Calculated properties

We ran B2GP-PLYP-D3(BJ)//ωB97X-D3(BJ) on the reaction Ir(SiH₃)(CO)₂(g) + e⁻ → Ir(CO)₂(g) + SiH₃⁺(g) + 2e⁻ (remark: not checked against measurements; includes a large, rough spin-orbit shift) and found that its thermodynamic energy threshold E_thr at 0 K is 11.04 eV. We ran optB88-vdW//r2SCAN+rVV10 on the reaction N-H* + HfCl4 → N-HfCl3* + HCl on β-Si₃N₄(0001) with 6.0 OH/nm² and 6.0 NH/nm² (A = 1.50 nm² per cell) (remark: not checked against measurements; other bonds change too; the slab has a lower form) and found that its reaction energy to the adsorbed products, relative to the separated reactants is 0.11 eV, its overall reaction energy, separated reactants to separated products is 0.56 eV and its by-product desorption energy is 0.44 eV. When interstitial H (2.2 Å into the orthorhombic Hf0.5Zr0.5O2 from the electrode's outer plane that the polarization points away from; nearest its centre are H at 0.0 Å, Zr at 1.9 Å and Zr at 2.1 Å) in a stack of o-phase Hf₀.₅Zr₀.₅O₂ MIM stack (TiN(111) electrodes, O excess of 5.6 atoms nm⁻²) is calculated with PBEsol on r2SCAN geometries (remark: atoms' shifts narrowly missed their lab check; one small model of the interface; the oxide has a head-to-head domain wall), the change in initial-state O 1s binding energy caused by the defect at one atom 2.3 Å from its centre is -0.21 eV, the change in initial-state O 1s binding energy caused by the defect at one atom 2.4 Å from its centre is -0.03 eV, the change in initial-state O 1s binding energy caused by the defect at one atom 2.6 Å from its centre is -0.15 eV, the change in initial-state Hf 4f binding energy caused by the defect at one atom 3.3 Å from its centre is -0.14 eV, the mean initial-state O 1s core-electron binding energy shift (ΔCEBE) induced by the defect on 2 atoms lying 3.4 Å from its centre is -0.04 eV and the initial-state Zr 3d core-level shift (CLS) in binding energy due to the defect for a single atom at 3.5 Å from its centre (lower in value of 2 inequivalent sites there) is -0.11 eV. When an O atom (bonded to 1 In, 1 Ga and 1 Zn at 1.83 to 2.07 Å) in a-InGaZnO₄ (low density, 5.53 g/cc) (sample 8, generated by quenching, no defect introduced) is calculated with HSE06 on r2SCAN geometries (remark: such values missed their lab check; a learned potential made the glass), the ¹⁷O NMR quadrupolar coupling parameter C_Q is 5.26 MHz. When the surface reaction C₂H₆_ads → C₂H₅_ads + H_ads on single-crystal Mo(321) is calculated with harmonic transition-state theory on RPBE//rev-vdW-DF2, the 300 °C reverse rate constant per site at unit coverages, log10(k/s⁻¹) is 0.6 and the log₁₀ of the surface reaction probability per collision from the gas phase at 300 °C is -9.2. When the (Va_{O}–Hᵢ) defect complex in monoclinic gallium oxide (q = +1, 3-fold coordinated O site, host O–Ga bond lengths 1.84–1.94 Å) is calculated with r²SCAN (remark: the H fills the vacancy), the Bader charge of one O atom 3.1 Å from the defect center is -1.30 e and the Bader charge of one O atom 4.1 Å from the defect center is -1.31 e. We ran ωB97X-D3(BJ) on gaseous ReH3 (name: rhenium trihydride) (remark: a ground state's spin is unsure) and found that its q_Hirshfeld(Re) is 0.36 e, its lowest net atomic charge on H from Hirshfeld population analysis is -0.17 e, its max. Hirshfeld charge on one H atom is -0.09 e, its Hirshfeld atomic spin population of rhenium is 3.85, its lowest Hirshfeld spin population among the hydrogen atoms is 0.04 and its maximum Hirshfeld spin population on a single H atom is 0.07. When the (N_{C}–Va_{C}) defect complex in 3C-silicon carbide in F4̄3m (global-minimum configuration found for each charge state) is calculated with HSE (remark: not checked against measurements), the formation energy change ΔE_form of the defect in charge state 0 for a -1.5% hydrostatic change in cell volume is -69 meV, the formation energy change ΔE_form of the defect in charge state 0 for a +1.5% hydrostatic change in cell volume is 56 meV, the change in defect formation energy at -1% strain under uniaxial stress along [110] for charge state 0, most favorable orientation is -189 meV and the change in defect formation energy at +1% strain under uniaxial stress along [110] for charge state 0, most favorable orientation is -110 meV.